First-principles data

Task: estimate the r2SCAN+D3(BJ)-ATM result for NbZr4TiN6 (space group P4mm).
Answer: density of states within about 0.4 eV of the Fermi level 0.363 states/eV per atom

Q: What does r2SCAN meta-GGA give for CaMg3Sc2Ag6 (space group I4mm)?
A: The density of states within about 0.4 eV of the Fermi level is 0.493 states/eV per atom, the highest zone-centre vibration of the computed cell is 231.1 cm⁻¹ and the energy of mixing from Ca2ScAg3 and Mg2ScAg3 in the P4/mmm structure is 11.97 meV/atom.

Q: What does HSE06 hybrid DFT give for Nb2Rh4ZnHg (space group Cmmm)?
A: The density of states within about 0.4 eV of the Fermi level is 0.318 states/eV per atom and the highest zone-centre vibration of the computed cell is 234.9 cm⁻¹.

Q: What does HSE06 hybrid DFT give for CoNi3Si8 (space group Pm-3m) (under uniaxial strain of -0.75% in the [110] direction)?
A: The density of states within about 0.4 eV of the Fermi level is 0.106 states/eV per atom.

Task: estimate the r2SCAN meta-GGA result for WTiZr2S8 (space group C2/m).
Answer: density of states within about 0.4 eV of the Fermi level 0.376 states/eV per atom and highest zone-centre vibration of the computed cell 357.0 cm⁻¹

Task: estimate the HSE06 hybrid DFT result for TiSi4TaC6 (space group P3m1) (under biaxial strain of +1.2% in the (10-10) plane) (remark: doubtful: the average over energy may be far from the value at the Fermi level itself, and can even change the other way).
Answer: density of states within about 0.4 eV of the Fermi level 0.146 states/eV per atom

Task: estimate the DFT-LDA result for MoGaO4 (space group I41md).
Answer: density of states within about 0.4 eV of the Fermi level 0.353 states/eV per atom, spin polarisation near the Fermi level 3.08 % and largest spin moment on one atom 0.196 μB

Q: What does HSE06 hybrid DFT give for Y2CrN (space group C2/m)?
A: The density of states within about 0.4 eV of the Fermi level is 0.386 states/eV per atom, the spin polarisation near the Fermi level is -2.41 % and the largest spin moment on one atom is 4.377 μB.

Q: What does SCAN+rVV10 give for TiCrN (space group P4/nmm)?
A: The density of states within about 0.4 eV of the Fermi level is 0.482 states/eV per atom.

Task: estimate the HSE06 hybrid DFT result for Mg4ScAg3 (space group Im-3m).
Answer: density of states within about 0.4 eV of the Fermi level 0.384 states/eV per atom

Q: What does r2SCAN meta-GGA give for HfPt2Ni (space group P4/mmm)?
A: The density of states within about 0.4 eV of the Fermi level is 0.242 states/eV per atom.

Task: estimate the DFT-LDA result for Zr4V3CrGe4 (space group C2/m) (at 5 GPa).
Answer: density of states within about 0.4 eV of the Fermi level 0.531 states/eV per atom

Q: What does DFT (PBEsol) give for Co4Ni4As3P (space group I4mm) (remark: doubtful: the average over energy may be far from the value at the Fermi level itself, and can even change the other way)?
A: The density of states within about 0.4 eV of the Fermi level is 0.521 states/eV per atom.

Q: What does HSE06 hybrid DFT give for TiMo5 (space group P-1)?
A: The density of states within about 0.4 eV of the Fermi level is 0.456 states/eV per atom.

Q: What does r2SCAN meta-GGA give for Cr5MoSi2 (space group P-4m2)?
A: The density of states within about 0.4 eV of the Fermi level is 0.647 states/eV per atom, the highest zone-centre vibration of the computed cell is 430.2 cm⁻¹ and the energy of mixing from Mo3Si and Cr3Si in the Pm-3n structure is 43.09 meV/atom.

Task: estimate the rMS-RPBEl result for MnBiSbO6 (space group P312).
Answer: density of states within about 0.4 eV of the Fermi level 0.137 states/eV per atom, spin polarisation near the Fermi level 90.50 % and largest spin moment on one atom 4.529 μB